With r²SCAN, we obtain for oxygen vacancy near the a-Al<sub>2</sub>O<sub>3</sub>/a-SiO<sub>2</sub> interface (2.6 Å into the amorphous Al2O3 from interface 1, at a site bonded to 3 Al) (remark: one site in one model; a metastable level in HSE06; the glass itself may hold the carrier; not converged with the cell's size; the same calculation in HSE06 missed its lab check) a transition level above valence band of amorphous Al2O3 (-1/-2) of 4.14 eV.